First-principles data

Q: What does r²SCAN give for VCr$_2$Si$_6$ (C222)?
A: The formation enthalpy is -0.3 eV/atom.

Q: What does r²SCAN give for Lu$_2$Co$_2$O$_7$ (Fd$\bar{3}$m)?
A: The formation enthalpy is -2.4 eV/atom.

Task: estimate the B3LYP result for CuAu$_{31}$S$_{16}$ (R$\bar{3}$m).
Answer: formation enthalpy -0.3 eV/atom

Q: What does HSE06 give for lanthanum gallium garnet (Ia$\bar{3}$d)?
A: The formation enthalpy is -2.6 eV/atom.

Q: What does r²SCAN give for CaYb$_2$O$_4$ (Pnma)?
A: The formation enthalpy is -3.4 eV/atom.

Task: estimate the r2SCAN+rVV10 result for Li$_4$CaMg$_8$ (I4/mmm).
Answer: formation enthalpy 0.0 eV/atom

Task: estimate the r2SCAN+rVV10 result for RhSnS (P2$_1$/c).
Answer: formation enthalpy -0.6 eV/atom

Q: What does r2SCAN+rVV10 give for BaIn (R$\bar{3}$m)?
A: The formation enthalpy is -0.5 eV/atom.

Task: estimate the r2SCAN+U result for ilmenite-type ZnTiO3 (R-3).
Answer: formation enthalpy -2.7 eV/atom
When it is measured, the formation enthalpy is -309.1 kcal/mol (298 K).

Task: estimate the r²SCAN result for Ga2GeO5 (Cmcm).
Answer: formation enthalpy -1.9 eV/atom

Task: estimate the r²SCAN result for Sc$_6$Rh$_7$Ga$_{16}$ (Fm$\bar{3}$m).
Answer: formation enthalpy -0.7 eV/atom

Q: What does r2SCAN+rVV10 give for NaGa$_2$PSe$_2$ (I$\bar{4}$m2)?
A: The formation enthalpy is -0.8 eV/atom.

Task: estimate the r2SCANh result for Sr16HfGe15O48 (Fm-3m).
Answer: formation enthalpy -2.5 eV/atom

Q: What does r2SCAN+D4 give for h-boron nitride (P6$_3$/mmc)?
A: The formation enthalpy is -1.4 eV/atom.
As measured, BN (P63/mmc) has a formation enthalpy of -60.7 kcal/mol, or -1.32 eV/atom (hexagonal, 298 K, combustion calorimetry).

Q: What does r²SCAN give for YNi$_2$Si (Pnma)?
A: The formation enthalpy is -0.7 eV/atom.

Task: estimate the r²SCAN result for Mo$_5$As$_4$ (I4/m).
Answer: formation enthalpy -0.3 eV/atom

Task: estimate the PBEsol result for BaTe2O6 (Cmcm).
Answer: formation enthalpy -1.6 eV/atom

Q: What does HSE06 give for BaGeMoO$_6$ (Fddd)?
A: The formation enthalpy is -2.1 eV/atom.

Q: What does r²SCAN give for CaY$_2$BeO$_5$ (Pna2$_1$)?
A: The formation enthalpy is -3.5 eV/atom.

Task: estimate the r2SCAN+U result for Cs$_2$MnF$_5$ (P4/mmm).
Answer: formation enthalpy -3.0 eV/atom

Task: estimate the r²SCAN result for Zn$_2$Ga$_2$O$_5$ (R3m).
Answer: formation enthalpy -1.8 eV/atom

Task: estimate the r²SCAN result for Cr7IrN16 (Amm2).
Answer: formation enthalpy -0.1 eV/atom

Q: What does r²SCAN give for nickel(III) oxide (R$\bar{3}$)?
A: The formation enthalpy is -1.1 eV/atom.
When Ni2O3 (phase not stated) is measured, the formation enthalpy is -489.5 kJ/mol.

Task: estimate the r²SCAN result for Lu$_6$WO$_{12}$ (R$\bar{3}$).
Answer: formation enthalpy -3.6 eV/atom

Task: estimate the r²SCAN result for ScInTe$_3$ (R3m).
Answer: formation enthalpy -0.9 eV/atom

Task: estimate the r²SCAN result for HfBe$_2$ (P6/mmm).
Answer: formation enthalpy -0.2 eV/atom

Task: estimate the r2SCANh result for Y$_{17}$Bi$_6$InO$_{36}$ (P1).
Answer: formation enthalpy -3.1 eV/atom

Q: What does r²SCAN give for LiAgGa$_2$S$_4$ (Pc)?
A: The formation enthalpy is -0.9 eV/atom.

Q: What does r²SCAN give for Sr$_2$GaSi (Amm2)?
A: The formation enthalpy is -0.5 eV/atom.

Task: estimate the r²SCAN result for AlZr$_6$N$_4$ (Cmcm).
Answer: formation enthalpy -1.5 eV/atom

Task: estimate the r²SCAN result for Ra$_2$CaOsO$_6$ (Fm$\bar{3}$m).
Answer: formation enthalpy -2.5 eV/atom

Q: What does r2SCAN+rVV10 give for AuAsI (P-1)?
A: The formation enthalpy is -0.1 eV/atom.